First-principles data

HISS predicts that the F–H complex (F_i–H_i) in m-HfO2 (total spin moment of 0 μB in the 0 charge state and 1 μB in the -1 charge state) (remark: one charge is never the lowest (negative U)) has a ΔQ (0/-1) of 2.51 amu^½ Å and a maximum atomic displacement between charge states 0 and -1 of 0.20 Å.
HSE06 predicts that Au on Si's site in β-Si3N4 (space group P63/m) (net spin 1 μB at charge -2 and 0 μB at charge -3) has a ΔQ (-2/-3) of 6.57 amu^½ Å and a maximum atomic displacement between charge states -2 and -3 of 0.43 Å.